| crystal | case | functional | remark | core-level In 3d binding-energy shift (relative to its element's mean in the defect-free film) [eV] |
|---|---|---|---|---|
| non-crystalline InGaZnO4 formed by cooling at 270 kelvin per picosecond | In atom (with a share of the trapped electrons; neighbours O at 2.11, 2.20 and 2.20 Å; nearest metal Zn at 2.87 Å; 3.75 Å from the defect) at an O vacancy holding one H (charge -1; as H on metal; the missing O was bonded to 1 In and 2 Ga; nearest metals Ga at 1.7 Å, Ga at 1.8 Å, In at 2.5 Å, Ga at 3.4 Å and Zn at 3.4 Å) | LAK ΔSCF on r2SCAN geometries | not checked against measurements; a learned potential made the glass; metals trap two of the electrons, and in HSE06 such forms are almost never as stable as charge +1; includes a lasting rearrangement of the glass; without the cell's charged background, about 0.2 eV higher per unit of positive charge | -0.07 |